Relaxed structures from a DFT study of the reaction SiH2Cl* → SiH2* + Cl* (decomposition of an adsorbed fragment; the group's Cl moves to a surface Ge atom that is three or more bonds from its site, and its Si atom bonds to a surface Ge atom that is two bonds from its site) at the two atoms of one dimer (Ge-SiH2Cl and Ge-Cl) on otherwise clean Ge(001)-2×1, strained by −3.0% in its plane

They can include metastable forms and reference structures, such as a clean host or a free molecule. Learned potentials proposed many of the starting structures, and made any amorphous part.

A slab (Cl2Ge112H34Si), relaxed in r2SCAN+rVV10 with the first 64 atoms held:
149
Lattice="15.5209 0 0 0 15.5209 0 0 0 25" pbc="T T F"
H 1.94 0.792 6
H 5.82 0.792 6
H 9.701 0.792 6
H 13.581 0.792 6
H 1.94 3.088 6
H 5.82 3.088 6
H 9.701 3.088 6
H 13.581 3.088 6
H 1.94 4.672 6
H 5.82 4.672 6
H 9.701 4.672 6
H 13.581 4.672 6
H 1.94 6.968 6
H 5.82 6.968 6
H 9.701 6.968 6
H 13.581 6.968 6
H 1.94 8.552 6
H 5.82 8.552 6
H 9.701 8.552 6
H 13.581 8.552 6
H 1.94 10.849 6
H 5.82 10.849 6
H 9.701 10.849 6
H 13.581 10.849 6
H 1.94 12.433 6
H 5.82 12.433 6
H 9.701 12.433 6
H 13.581 12.433 6
H 1.94 14.729 6
H 5.82 14.729 6
H 9.701 14.729 6
H 13.581 14.729 6
Ge 1.94 1.94 7.026
Ge 5.82 1.94 7.026
Ge 9.701 1.94 7.026
Ge 13.581 1.94 7.026
Ge 1.94 5.82 7.026
Ge 5.82 5.82 7.026
Ge 9.701 5.82 7.026
Ge 13.581 5.82 7.026
Ge 1.94 9.701 7.026
Ge 5.82 9.701 7.026
Ge 9.701 9.701 7.026
Ge 13.581 9.701 7.026
Ge 1.94 13.581 7.026
Ge 5.82 13.581 7.026
Ge 9.701 13.581 7.026
Ge 13.581 13.581 7.026
Ge 0 1.94 8.47
Ge 3.88 1.94 8.47
Ge 7.76 1.94 8.47
Ge 11.641 1.94 8.47
Ge 0 5.82 8.47
Ge 3.88 5.82 8.47
Ge 7.76 5.82 8.47
Ge 11.641 5.82 8.47
Ge 0 9.701 8.47
Ge 3.88 9.701 8.47
Ge 7.76 9.701 8.47
Ge 11.641 9.701 8.47
Ge 0 13.581 8.47
Ge 3.88 13.581 8.47
Ge 7.76 13.581 8.47
Ge 11.641 13.581 8.47
Ge 3.94 0 9.915
Ge 7.751 0 9.912
Ge 11.697 -0.001 9.917
Ge 15.507 0 9.909
Ge 3.896 3.88 9.908
Ge 7.703 3.879 9.915
Ge 11.653 3.879 9.905
Ge 15.471 3.879 9.912
Ge 3.936 7.759 9.917
Ge 7.733 7.76 9.904
Ge 11.686 7.759 9.908
Ge 15.512 7.761 9.907
Ge 3.897 11.641 9.905
Ge 7.703 11.643 9.914
Ge 11.657 11.644 9.901
Ge 15.47 11.642 9.911
Ge 1.963 0.004 11.275
Ge 1.922 3.884 11.278
Ge 9.681 3.883 11.274
Ge 1.961 7.762 11.283
Ge 9.71 7.756 11.263
Ge 1.923 11.641 11.273
Ge 9.686 11.641 11.266
Ge 9.726 15.519 11.288
Ge 5.853 -0.001 11.438
Ge 13.61 0 11.439
Ge 5.789 3.886 11.439
Ge 13.553 3.873 11.425
Ge 5.844 7.758 11.445
Ge 13.602 7.76 11.419
Ge 5.789 11.637 11.436
Ge 13.553 11.65 11.423
Ge 1.943 1.943 12.701
Ge 9.703 1.946 12.706
Ge 1.933 5.821 12.709
Ge 9.648 5.821 12.682
Ge 1.934 9.707 12.705
Ge 9.664 9.701 12.664
Ge 1.939 13.582 12.695
Ge 9.695 13.57 12.708
Ge 5.818 1.942 12.92
Ge 13.585 1.942 12.922
Ge 5.822 5.816 12.937
Ge 13.603 5.819 12.897
Ge 5.821 9.705 12.926
Ge 13.603 9.703 12.893
Ge 5.815 13.578 12.922
Ge 13.581 13.578 12.925
Ge 11.561 5.818 14.224
Ge 11.564 9.698 14.224
Ge 3.813 1.805 14.31
Ge 11.581 1.787 14.315
Ge 0.071 2.078 14.306
Ge 7.825 2.074 14.306
Ge 0.063 5.678 14.319
Ge 7.84 5.71 14.308
Ge 3.808 5.961 14.314
Ge 3.811 9.56 14.308
Ge 0.063 9.838 14.314
Ge 7.853 9.799 14.271
Ge 0.07 13.439 14.303
Ge 7.819 13.44 14.315
Ge 3.806 13.716 14.304
Ge 11.572 13.73 14.315
Ge 2.901 3.882 15.132
Ge 0.973 7.759 15.127
Ge 2.897 11.636 15.126
Ge 0.978 15.518 15.121
Ge 8.739 15.519 15.125
Ge 10.599 3.818 15.153
Ge 10.6 11.695 15.16
Ge 8.322 7.767 15.523
Ge 10.814 7.759 15.485
Ge 11.109 -0.001 15.983
Ge 0.528 3.872 15.987
Ge 8.235 3.888 15.984
Ge 3.339 7.762 15.987
Ge 0.521 11.643 15.982
Ge 8.229 11.605 15.966
Ge 3.344 15.519 15.975
Cl 11.728 7.757 17.477
Si 7.412 7.933 17.717
H 6.499 9.102 17.766
Cl 6.268 6.258 18.117
H 8.443 8.046 18.773

A slab (Cl2Ge112H34Si), relaxed in r2SCAN+rVV10 with the first 64 atoms held:
149
Lattice="15.5209 0 0 0 15.5209 0 0 0 25" pbc="T T F"
H 1.94 0.792 6
H 5.82 0.792 6
H 9.701 0.792 6
H 13.581 0.792 6
H 1.94 3.088 6
H 5.82 3.088 6
H 9.701 3.088 6
H 13.581 3.088 6
H 1.94 4.672 6
H 5.82 4.672 6
H 9.701 4.672 6
H 13.581 4.672 6
H 1.94 6.968 6
H 5.82 6.968 6
H 9.701 6.968 6
H 13.581 6.968 6
H 1.94 8.552 6
H 5.82 8.552 6
H 9.701 8.552 6
H 13.581 8.552 6
H 1.94 10.849 6
H 5.82 10.849 6
H 9.701 10.849 6
H 13.581 10.849 6
H 1.94 12.433 6
H 5.82 12.433 6
H 9.701 12.433 6
H 13.581 12.433 6
H 1.94 14.729 6
H 5.82 14.729 6
H 9.701 14.729 6
H 13.581 14.729 6
Ge 1.94 1.94 7.026
Ge 5.82 1.94 7.026
Ge 9.701 1.94 7.026
Ge 13.581 1.94 7.026
Ge 1.94 5.82 7.026
Ge 5.82 5.82 7.026
Ge 9.701 5.82 7.026
Ge 13.581 5.82 7.026
Ge 1.94 9.701 7.026
Ge 5.82 9.701 7.026
Ge 9.701 9.701 7.026
Ge 13.581 9.701 7.026
Ge 1.94 13.581 7.026
Ge 5.82 13.581 7.026
Ge 9.701 13.581 7.026
Ge 13.581 13.581 7.026
Ge 0 1.94 8.47
Ge 3.88 1.94 8.47
Ge 7.76 1.94 8.47
Ge 11.641 1.94 8.47
Ge 0 5.82 8.47
Ge 3.88 5.82 8.47
Ge 7.76 5.82 8.47
Ge 11.641 5.82 8.47
Ge 0 9.701 8.47
Ge 3.88 9.701 8.47
Ge 7.76 9.701 8.47
Ge 11.641 9.701 8.47
Ge 0 13.581 8.47
Ge 3.88 13.581 8.47
Ge 7.76 13.581 8.47
Ge 11.641 13.581 8.47
Ge 3.896 0 9.911
Ge 7.705 0.001 9.92
Ge 11.645 0.001 9.914
Ge 15.459 0 9.916
Ge 3.931 3.876 9.91
Ge 7.746 3.878 9.901
Ge 11.704 3.875 9.91
Ge 15.508 3.88 9.906
Ge 3.892 7.761 9.905
Ge 7.719 7.761 9.912
Ge 11.67 7.764 9.901
Ge 15.465 7.761 9.917
Ge 3.93 11.641 9.913
Ge 7.745 11.643 9.903
Ge 11.694 11.64 9.917
Ge 15.503 11.641 9.906
Ge 1.917 0 11.274
Ge 9.672 0.013 11.298
Ge 1.961 3.883 11.277
Ge 9.723 3.875 11.257
Ge 1.921 7.759 11.279
Ge 9.7 7.771 11.264
Ge 1.956 11.642 11.275
Ge 9.713 11.641 11.275
Ge 5.793 0 11.443
Ge 13.545 0.001 11.439
Ge 5.846 3.863 11.419
Ge 13.616 3.88 11.435
Ge 5.798 7.759 11.418
Ge 13.555 7.761 11.444
Ge 5.847 11.647 11.426
Ge 13.61 11.638 11.437
Ge 9.775 5.816 12.645
Ge 1.936 1.941 12.697
Ge 9.691 1.964 12.722
Ge 1.95 5.82 12.709
Ge 1.935 9.702 12.699
Ge 9.732 9.706 12.69
Ge 1.939 13.582 12.7
Ge 9.706 13.577 12.708
Ge 5.822 1.941 12.933
Ge 13.576 1.942 12.924
Ge 5.796 5.81 12.881
Ge 13.586 5.813 12.924
Ge 5.793 9.701 12.899
Ge 13.574 9.706 12.931
Ge 5.819 13.576 12.926
Ge 13.581 13.58 12.921
Ge 7.863 5.829 14.147
Ge 0.066 1.801 14.305
Ge 7.822 1.806 14.34
Ge 3.807 2.077 14.303
Ge 11.572 2.095 14.317
Ge 3.825 5.676 14.317
Ge 11.568 5.67 14.286
Ge 0.072 5.956 14.309
Ge 0.066 9.556 14.309
Ge 7.82 9.677 14.251
Ge 3.804 9.837 14.306
Ge 11.553 9.835 14.299
Ge 3.81 13.441 14.308
Ge 11.578 13.444 14.317
Ge 0.067 13.716 14.307
Ge 7.829 13.722 14.312
Ge 2.897 -0.001 15.123
Ge 10.664 0.008 15.12
Ge 0.982 3.878 15.126
Ge 2.904 7.755 15.125
Ge 0.976 11.636 15.124
Ge 8.774 3.86 15.199
Ge 8.795 11.685 15.168
Ge 11 7.745 15.419
Ge 8.509 7.721 15.513
Ge 0.529 -0.001 15.977
Ge 3.354 3.872 15.984
Ge 11.167 3.901 16.01
Ge 0.535 7.756 15.985
Ge 3.346 11.64 15.978
Ge 11.166 11.629 15.999
Ge 8.299 15.515 15.981
Cl 11.689 7.737 17.506
Si 7.501 7.295 17.614
H 6.049 7.598 17.575
Cl 7.671 5.25 17.967
H 8.138 7.982 18.758

A slab (Cl2Ge112H34Si), relaxed in r2SCAN+rVV10 with the first 64 atoms held:
149
Lattice="15.5209 0 0 0 15.5209 0 0 0 25" pbc="T T F"
H 1.94 0.792 6
H 5.82 0.792 6
H 9.701 0.792 6
H 13.581 0.792 6
H 1.94 3.088 6
H 5.82 3.088 6
H 9.701 3.088 6
H 13.581 3.088 6
H 1.94 4.672 6
H 5.82 4.672 6
H 9.701 4.672 6
H 13.581 4.672 6
H 1.94 6.969 6
H 5.82 6.969 6
H 9.701 6.969 6
H 13.581 6.969 6
H 1.94 8.552 6
H 5.82 8.552 6
H 9.701 8.552 6
H 13.581 8.552 6
H 1.94 10.849 6
H 5.82 10.849 6
H 9.701 10.849 6
H 13.581 10.849 6
H 1.94 12.433 6
H 5.82 12.433 6
H 9.701 12.433 6
H 13.581 12.433 6
H 1.94 14.729 6
H 5.82 14.729 6
H 9.701 14.729 6
H 13.581 14.729 6
Ge 1.94 1.94 7.026
Ge 5.82 1.94 7.026
Ge 9.701 1.94 7.026
Ge 13.581 1.94 7.026
Ge 1.94 5.82 7.026
Ge 5.82 5.82 7.026
Ge 9.701 5.82 7.026
Ge 13.581 5.82 7.026
Ge 1.94 9.701 7.026
Ge 5.82 9.701 7.026
Ge 9.701 9.701 7.026
Ge 13.581 9.701 7.026
Ge 1.94 13.581 7.026
Ge 5.82 13.581 7.026
Ge 9.701 13.581 7.026
Ge 13.581 13.581 7.026
Ge 0 1.94 8.47
Ge 3.88 1.94 8.47
Ge 7.761 1.94 8.47
Ge 11.641 1.94 8.47
Ge 0 5.82 8.47
Ge 3.88 5.82 8.47
Ge 7.761 5.82 8.47
Ge 11.641 5.82 8.47
Ge 0 9.701 8.47
Ge 3.88 9.701 8.47
Ge 7.761 9.701 8.47
Ge 11.641 9.701 8.47
Ge 0 13.581 8.47
Ge 3.88 13.581 8.47
Ge 7.761 13.581 8.47
Ge 11.641 13.581 8.47
Ge 3.895 -0.001 9.91
Ge 7.705 0 9.92
Ge 15.459 0 9.916
Ge 3.93 3.879 9.912
Ge 7.744 3.879 9.903
Ge 11.694 3.88 9.916
Ge 15.502 3.88 9.906
Ge 3.891 7.759 9.904
Ge 7.719 7.761 9.911
Ge 11.671 7.756 9.9
Ge 15.465 7.761 9.917
Ge 3.93 11.644 9.909
Ge 7.747 11.644 9.901
Ge 11.704 11.646 9.91
Ge 15.509 11.642 9.906
Ge 11.645 15.519 9.915
Ge 1.955 3.881 11.274
Ge 9.712 3.883 11.274
Ge 9.701 7.749 11.263
Ge 1.921 7.762 11.279
Ge 1.961 11.639 11.278
Ge 9.724 11.649 11.258
Ge 1.917 15.517 11.273
Ge 9.672 15.507 11.299
Ge 5.792 -0.001 11.443
Ge 13.545 0 11.438
Ge 5.847 3.872 11.426
Ge 13.61 3.883 11.437
Ge 5.797 7.76 11.416
Ge 13.555 7.761 11.444
Ge 13.617 11.641 11.434
Ge 5.846 11.657 11.418
Ge 9.776 9.705 12.641
Ge 1.938 1.939 12.694
Ge 9.705 1.945 12.703
Ge 1.934 5.819 12.701
Ge 9.732 5.816 12.692
Ge 1.951 9.701 12.708
Ge 1.935 13.579 12.702
Ge 9.69 13.558 12.729
Ge 5.819 1.943 12.927
Ge 13.58 1.941 12.922
Ge 5.793 5.819 12.897
Ge 13.574 5.815 12.929
Ge 5.794 9.71 12.879
Ge 13.586 9.708 12.925
Ge 5.822 13.579 12.931
Ge 13.575 13.579 12.922
Ge 7.864 9.686 14.14
Ge 0.069 1.803 14.302
Ge 7.83 1.794 14.31
Ge 3.806 2.081 14.304
Ge 11.575 2.079 14.313
Ge 3.806 5.686 14.306
Ge 11.554 5.688 14.299
Ge 7.819 5.838 14.252
Ge 0.063 5.963 14.311
Ge 0.074 9.563 14.308
Ge 3.826 9.847 14.319
Ge 11.567 9.854 14.284
Ge 3.809 13.445 14.306
Ge 11.575 13.427 14.32
Ge 0.063 13.717 14.308
Ge 7.819 13.707 14.345
Ge 2.897 0.002 15.123
Ge 0.976 3.884 15.121
Ge 2.906 7.768 15.124
Ge 0.981 11.642 15.129
Ge 10.665 15.514 15.118
Ge 8.793 3.83 15.169
Ge 8.769 11.651 15.205
Ge 11.001 7.778 15.417
Ge 8.509 7.796 15.509
Ge 0.529 0.002 15.975
Ge 8.301 0.003 15.981
Ge 3.345 3.881 15.976
Ge 11.164 3.892 15.997
Ge 0.537 7.764 15.984
Ge 11.166 11.62 16.009
Ge 3.354 11.651 15.984
Cl 11.696 7.79 17.502
H 6.045 7.945 17.568
Si 7.5 8.238 17.605
Cl 7.681 10.285 17.944
H 8.133 7.56 18.758

A slab (Cl2Ge112H34Si), relaxed in r2SCAN+rVV10 with the first 64 atoms held:
149
Lattice="15.5209 0 0 0 15.5209 0 0 0 25" pbc="T T F"
H 1.94 0.792 6
H 5.82 0.792 6
H 9.701 0.792 6
H 13.581 0.792 6
H 1.94 3.088 6
H 5.82 3.088 6
H 9.701 3.088 6
H 13.581 3.088 6
H 1.94 4.672 6
H 5.82 4.672 6
H 9.701 4.672 6
H 13.581 4.672 6
H 1.94 6.969 6
H 5.82 6.969 6
H 9.701 6.969 6
H 13.581 6.969 6
H 1.94 8.552 6
H 5.82 8.552 6
H 9.701 8.552 6
H 13.581 8.552 6
H 1.94 10.849 6
H 5.82 10.849 6
H 9.701 10.849 6
H 13.581 10.849 6
H 1.94 12.433 6
H 5.82 12.433 6
H 9.701 12.433 6
H 13.581 12.433 6
H 1.94 14.729 6
H 5.82 14.729 6
H 9.701 14.729 6
H 13.581 14.729 6
Ge 1.94 1.94 7.026
Ge 5.82 1.94 7.026
Ge 9.701 1.94 7.026
Ge 13.581 1.94 7.026
Ge 1.94 5.82 7.026
Ge 5.82 5.82 7.026
Ge 9.701 5.82 7.026
Ge 13.581 5.82 7.026
Ge 1.94 9.701 7.026
Ge 5.82 9.701 7.026
Ge 9.701 9.701 7.026
Ge 13.581 9.701 7.026
Ge 1.94 13.581 7.026
Ge 5.82 13.581 7.026
Ge 9.701 13.581 7.026
Ge 13.581 13.581 7.026
Ge 0 1.94 8.47
Ge 3.88 1.94 8.47
Ge 7.761 1.94 8.47
Ge 11.641 1.94 8.47
Ge 0 5.82 8.47
Ge 3.88 5.82 8.47
Ge 7.761 5.82 8.47
Ge 11.641 5.82 8.47
Ge 0 9.701 8.47
Ge 3.88 9.701 8.47
Ge 7.761 9.701 8.47
Ge 11.641 9.701 8.47
Ge 0 13.581 8.47
Ge 3.88 13.581 8.47
Ge 7.761 13.581 8.47
Ge 11.641 13.581 8.47
Ge 3.896 0 9.909
Ge 7.705 0 9.918
Ge 11.652 0 9.91
Ge 15.463 0 9.915
Ge 3.93 3.878 9.911
Ge 7.745 3.878 9.902
Ge 11.699 3.878 9.914
Ge 15.504 3.879 9.904
Ge 3.891 7.761 9.905
Ge 7.716 7.761 9.912
Ge 11.664 7.761 9.906
Ge 15.463 7.761 9.916
Ge 3.931 11.642 9.912
Ge 7.746 11.643 9.903
Ge 11.699 11.641 9.915
Ge 15.506 11.643 9.905
Ge 1.92 0 11.274
Ge 9.678 0.003 11.286
Ge 1.955 3.881 11.273
Ge 9.717 3.881 11.266
Ge 1.918 7.762 11.276
Ge 9.691 7.76 11.274
Ge 1.957 11.642 11.276
Ge 9.717 11.641 11.269
Ge 5.792 0.001 11.441
Ge 13.549 0 11.437
Ge 5.847 3.871 11.422
Ge 13.614 3.882 11.436
Ge 5.797 7.76 11.42
Ge 13.553 7.76 11.445
Ge 5.848 11.649 11.424
Ge 13.615 11.637 11.436
Ge 1.939 1.942 12.697
Ge 9.702 1.951 12.704
Ge 1.94 5.819 12.698
Ge 9.747 5.811 12.679
Ge 1.942 9.703 12.701
Ge 9.741 9.707 12.681
Ge 1.942 13.583 12.701
Ge 9.708 13.575 12.705
Ge 5.819 1.944 12.926
Ge 13.582 1.942 12.922
Ge 5.794 5.815 12.893
Ge 13.583 5.814 12.929
Ge 5.794 9.704 12.896
Ge 13.585 9.706 12.93
Ge 5.82 13.578 12.923
Ge 13.586 13.579 12.92
Ge 7.833 5.835 14.219
Ge 7.828 9.685 14.232
Ge 0.07 1.802 14.305
Ge 7.829 1.8 14.312
Ge 3.807 2.081 14.305
Ge 11.574 2.084 14.31
Ge 3.806 5.682 14.298
Ge 11.564 5.678 14.294
Ge 0.073 5.963 14.31
Ge 0.074 9.554 14.314
Ge 3.809 9.839 14.304
Ge 11.561 9.839 14.291
Ge 3.814 13.44 14.308
Ge 11.583 13.442 14.312
Ge 0.071 13.715 14.308
Ge 7.829 13.725 14.311
Ge 2.901 -0.001 15.121
Ge 10.665 0 15.12
Ge 0.98 3.881 15.125
Ge 2.916 7.759 15.136
Ge 0.984 11.635 15.124
Ge 8.792 3.836 15.166
Ge 8.8 11.688 15.158
Ge 11.002 7.759 15.422
Ge 8.514 7.756 15.53
Ge 0.535 -0.001 15.976
Ge 8.297 0.001 15.976
Ge 3.352 3.886 15.976
Ge 11.164 3.891 15.998
Ge 0.538 7.757 15.997
Ge 3.355 11.639 15.982
Ge 11.17 11.63 15.995
Cl 5.5 7.687 17.509
Cl 11.683 7.762 17.516
Si 7.57 7.709 17.695
H 7.96 6.477 18.42
H 7.911 8.91 18.492

A slab (Cl2Ge112H34Si), relaxed in r2SCAN+rVV10 with the first 64 atoms held:
149
Lattice="15.5209 0 0 0 15.5209 0 0 0 25" pbc="T T F"
H 1.94 0.792 6
H 5.82 0.792 6
H 9.701 0.792 6
H 13.581 0.792 6
H 1.94 3.088 6
H 5.82 3.088 6
H 9.701 3.088 6
H 13.581 3.088 6
H 1.94 4.672 6
H 5.82 4.672 6
H 9.701 4.672 6
H 13.581 4.672 6
H 1.94 6.969 6
H 5.82 6.969 6
H 9.701 6.969 6
H 13.581 6.969 6
H 1.94 8.552 6
H 5.82 8.552 6
H 9.701 8.552 6
H 13.581 8.552 6
H 1.94 10.849 6
H 5.82 10.849 6
H 9.701 10.849 6
H 13.581 10.849 6
H 1.94 12.433 6
H 5.82 12.433 6
H 9.701 12.433 6
H 13.581 12.433 6
H 1.94 14.729 6
H 5.82 14.729 6
H 9.701 14.729 6
H 13.581 14.729 6
Ge 1.94 1.94 7.026
Ge 5.82 1.94 7.026
Ge 9.701 1.94 7.026
Ge 13.581 1.94 7.026
Ge 1.94 5.82 7.026
Ge 5.82 5.82 7.026
Ge 9.701 5.82 7.026
Ge 13.581 5.82 7.026
Ge 1.94 9.701 7.026
Ge 5.82 9.701 7.026
Ge 9.701 9.701 7.026
Ge 13.581 9.701 7.026
Ge 1.94 13.581 7.026
Ge 5.82 13.581 7.026
Ge 9.701 13.581 7.026
Ge 13.581 13.581 7.026
Ge 0 1.94 8.47
Ge 3.88 1.94 8.47
Ge 7.761 1.94 8.47
Ge 11.641 1.94 8.47
Ge 0 5.82 8.47
Ge 3.88 5.82 8.47
Ge 7.761 5.82 8.47
Ge 11.641 5.82 8.47
Ge 0 9.701 8.47
Ge 3.88 9.701 8.47
Ge 7.761 9.701 8.47
Ge 11.641 9.701 8.47
Ge 0 13.581 8.47
Ge 3.88 13.581 8.47
Ge 7.761 13.581 8.47
Ge 11.641 13.581 8.47
Ge 3.912 0 9.912
Ge 7.73 0.001 9.917
Ge 11.677 0.001 9.909
Ge 15.479 0 9.911
Ge 3.92 3.88 9.907
Ge 7.725 3.878 9.905
Ge 11.677 3.877 9.909
Ge 15.497 3.879 9.91
Ge 3.914 7.761 9.915
Ge 7.716 7.762 9.913
Ge 11.665 7.762 9.903
Ge 15.483 7.761 9.907
Ge 3.922 11.64 9.909
Ge 7.726 11.642 9.908
Ge 11.674 11.641 9.912
Ge 15.496 11.643 9.912
Ge 1.932 0 11.273
Ge 9.71 0.003 11.284
Ge 1.951 3.883 11.277
Ge 9.7 3.881 11.267
Ge 1.932 7.76 11.275
Ge 9.697 7.767 11.27
Ge 1.951 11.64 11.278
Ge 9.698 11.633 11.276
Ge 5.818 0.001 11.438
Ge 13.575 -0.001 11.437
Ge 5.821 3.884 11.427
Ge 13.588 3.87 11.428
Ge 5.814 7.763 11.45
Ge 13.568 7.762 11.417
Ge 5.824 11.636 11.431
Ge 13.586 11.65 11.43
Ge 1.938 1.94 12.698
Ge 9.695 1.949 12.707
Ge 1.937 5.824 12.703
Ge 9.664 5.819 12.667
Ge 1.933 9.698 12.702
Ge 9.653 9.702 12.695
Ge 1.94 13.582 12.7
Ge 9.702 13.575 12.697
Ge 5.813 1.943 12.915
Ge 13.579 1.942 12.927
Ge 5.824 5.814 12.924
Ge 13.608 5.816 12.894
Ge 5.827 9.707 12.934
Ge 13.604 9.704 12.9
Ge 5.816 13.58 12.913
Ge 13.577 13.578 12.928
Ge 11.568 5.818 14.222
Ge 11.569 9.705 14.242
Ge 0.069 1.796 14.305
Ge 11.57 1.79 14.316
Ge 3.809 2.081 14.303
Ge 7.815 2.077 14.307
Ge 3.814 5.684 14.303
Ge 7.85 5.715 14.277
Ge 0.068 5.959 14.314
Ge 0.067 9.556 14.316
Ge 3.809 9.838 14.302
Ge 7.839 9.811 14.319
Ge 3.814 13.44 14.305
Ge 7.825 13.445 14.292
Ge 0.068 13.718 14.305
Ge 11.567 13.728 14.314
Ge 2.906 -0.001 15.123
Ge 8.73 -0.001 15.119
Ge 0.975 3.876 15.126
Ge 2.903 7.761 15.127
Ge 0.975 11.639 15.127
Ge 10.596 3.826 15.162
Ge 10.586 11.699 15.172
Ge 8.328 7.751 15.525
Ge 10.815 7.755 15.479
Ge 11.099 -0.001 15.982
Ge 3.346 3.884 15.974
Ge 8.22 3.902 15.965
Ge 0.529 7.757 15.992
Ge 3.346 11.638 15.976
Ge 8.213 11.645 15.987
Ge 0.535 15.517 15.978
Cl 11.68 7.72 17.492
Si 7.666 7.546 17.796
H 6.197 7.349 17.874
H 8.353 6.401 18.435
Cl 8.131 9.247 18.862

A slab (Cl2Ge112H34Si), relaxed in r2SCAN+rVV10 with the first 64 atoms held:
149
Lattice="15.5209 0 0 0 15.5209 0 0 0 25" pbc="T T F"
H 1.94 0.792 6
H 5.82 0.792 6
H 9.701 0.792 6
H 13.581 0.792 6
H 1.94 3.088 6
H 5.82 3.088 6
H 9.701 3.088 6
H 13.581 3.088 6
H 1.94 4.672 6
H 5.82 4.672 6
H 9.701 4.672 6
H 13.581 4.672 6
H 1.94 6.969 6
H 5.82 6.969 6
H 9.701 6.969 6
H 13.581 6.969 6
H 1.94 8.552 6
H 5.82 8.552 6
H 9.701 8.552 6
H 13.581 8.552 6
H 1.94 10.849 6
H 5.82 10.849 6
H 9.701 10.849 6
H 13.581 10.849 6
H 1.94 12.433 6
H 5.82 12.433 6
H 9.701 12.433 6
H 13.581 12.433 6
H 1.94 14.729 6
H 5.82 14.729 6
H 9.701 14.729 6
H 13.581 14.729 6
Ge 1.94 1.94 7.026
Ge 5.82 1.94 7.026
Ge 9.701 1.94 7.026
Ge 13.581 1.94 7.026
Ge 1.94 5.82 7.026
Ge 5.82 5.82 7.026
Ge 9.701 5.82 7.026
Ge 13.581 5.82 7.026
Ge 1.94 9.701 7.026
Ge 5.82 9.701 7.026
Ge 9.701 9.701 7.026
Ge 13.581 9.701 7.026
Ge 1.94 13.581 7.026
Ge 5.82 13.581 7.026
Ge 9.701 13.581 7.026
Ge 13.581 13.581 7.026
Ge 0 1.94 8.47
Ge 3.88 1.94 8.47
Ge 7.761 1.94 8.47
Ge 11.641 1.94 8.47
Ge 0 5.82 8.47
Ge 3.88 5.82 8.47
Ge 7.761 5.82 8.47
Ge 11.641 5.82 8.47
Ge 0 9.701 8.47
Ge 3.88 9.701 8.47
Ge 7.761 9.701 8.47
Ge 11.641 9.701 8.47
Ge 0 13.581 8.47
Ge 3.88 13.581 8.47
Ge 7.761 13.581 8.47
Ge 11.641 13.581 8.47
Ge 3.912 0 9.913
Ge 7.73 0 9.918
Ge 11.677 0 9.911
Ge 15.48 0 9.911
Ge 3.918 3.879 9.907
Ge 7.726 3.879 9.906
Ge 11.677 3.878 9.911
Ge 15.494 3.879 9.911
Ge 3.913 7.76 9.912
Ge 7.718 7.761 9.912
Ge 11.668 7.761 9.903
Ge 15.484 7.761 9.907
Ge 3.918 11.641 9.907
Ge 7.726 11.643 9.906
Ge 11.677 11.642 9.911
Ge 15.494 11.643 9.911
Ge 1.933 0.001 11.275
Ge 9.71 -0.001 11.288
Ge 1.947 3.881 11.276
Ge 9.701 3.882 11.27
Ge 1.933 7.759 11.272
Ge 9.7 7.762 11.269
Ge 1.948 11.641 11.277
Ge 9.701 11.637 11.27
Ge 5.818 0.001 11.441
Ge 13.576 0 11.438
Ge 5.82 3.882 11.425
Ge 13.586 3.874 11.434
Ge 5.814 7.76 11.445
Ge 13.57 7.761 11.419
Ge 5.821 11.639 11.424
Ge 13.586 11.648 11.434
Ge 1.938 1.941 12.7
Ge 9.694 1.948 12.707
Ge 1.942 5.822 12.698
Ge 9.667 5.818 12.678
Ge 1.941 9.699 12.696
Ge 9.662 9.703 12.681
Ge 1.939 13.583 12.701
Ge 9.695 13.571 12.706
Ge 5.812 1.944 12.916
Ge 13.581 1.943 12.929
Ge 5.822 5.812 12.919
Ge 13.611 5.821 12.904
Ge 5.821 9.709 12.919
Ge 13.611 9.701 12.905
Ge 5.813 13.578 12.915
Ge 13.58 13.578 12.93
Ge 11.57 5.822 14.242
Ge 11.568 9.703 14.241
Ge 0.071 1.799 14.31
Ge 11.57 1.793 14.315
Ge 3.809 2.085 14.307
Ge 7.815 2.077 14.307
Ge 3.813 5.684 14.293
Ge 7.842 5.707 14.277
Ge 0.081 5.964 14.315
Ge 0.082 9.553 14.314
Ge 3.811 9.838 14.292
Ge 7.837 9.814 14.283
Ge 3.811 13.439 14.307
Ge 7.817 13.44 14.306
Ge 0.07 13.717 14.308
Ge 11.568 13.73 14.316
Ge 2.907 0.001 15.124
Ge 8.728 -0.001 15.125
Ge 0.984 3.879 15.127
Ge 2.927 7.761 15.138
Ge 0.984 11.639 15.125
Ge 10.592 3.824 15.166
Ge 10.588 11.699 15.169
Ge 8.31 7.759 15.492
Ge 10.795 7.763 15.489
Ge 11.097 0.002 15.982
Ge 3.357 3.894 15.976
Ge 8.216 3.901 15.972
Ge 0.541 7.759 16.002
Ge 3.353 11.63 15.975
Ge 8.213 11.62 15.977
Ge 0.537 15.518 15.979
Cl 11.573 7.767 17.542
Cl 5.396 7.611 17.562
Si 7.471 7.741 17.706
H 7.774 8.987 18.446
H 7.915 6.56 18.48
